Crystal & System & Theory & Remark & Hf 4f7/2 binding energy shift relative to the substrate peak [eV] & Initial-state contribution to the substrate-referenced hafnium 4f7/2 binding-energy shift [eV] & Final-state term of ΔE$_B$(Hf 4f7/2) relative to the substrate peak [eV] \\
\hline
fluorinated monoclinic HfO$_2$(001) with 7.6 × 10¹⁴ bridging F atoms/cm² & surface Hf atom (bonded to 4 O and 2 F, and to F of the adsorbate; 1.1 Å below the adsorbate-free surface's top heavy atom; one of 2 alike) beside reacted hexafluorobutadiene (split into C4F5 (on Hf and O) and F (on Hf)), surface coverage 0.95 nm⁻² & r²SCAN ΔSCF on r²SCAN+rVV10 geometries & its lab check passed, but had no case like this; one of several forms of this termination; the surface is metastable, as it has a lower form; other products may be lower; less sure for a transition metal in a compound & 0.15 & -0.15 & 0.30 \\